Computed values

We ran PBE+U on KTlMnO2 in Ama2 and found that its net magnetization is 0.00 μB/atom.
We ran PBEsol on tetragonal Cu2LiNaSe2 in P4mm (uniaxial strain ε = -1.5% along [001]) and found that its strain energy Es is 0.310 meV atom⁻¹ and its axial stress under uniaxial loading (tensile positive) is -0.334 GPa.
We ran r2SCAN on an ultrathin sheet of In4SSe5 and found that its VBM depth below vacuum is 6.49 eV.
When cubic perovskite yttrium orthoaluminate in Pm-3m is calculated with HSEsol, the calculated Eg^dir is 4.961 eV.
We ran r2SCAN on AgTlTe2 in I-4m2 and found that its average Fermi velocity is 8.445 10⁵ m/s.
When monoclinic HfMgSi2O7 in C2 is calculated with PBE, the shortest Hf nearest-neighbour distance is 2.041 Å and the largest Hf–ligand distance in the first coordination shell is 2.141 Å.
When Nb2AsP in Imm2 (-0.5% biaxial strain in the (001) plane) is calculated with PBE (remark: doubtful), the density of states N(E) averaged over approximately EF ± 0.2 eV is 0.184 states/eV per atom.
When hexagonal NiAlCo2 in P-6m2 is calculated with EAM (force field) (remark: doubtful: it relaxed to a cell whose proportions differ from the given one's by over 8%; without LO-TO splitting), the top zone-centre optical mode is 316 cm^-1.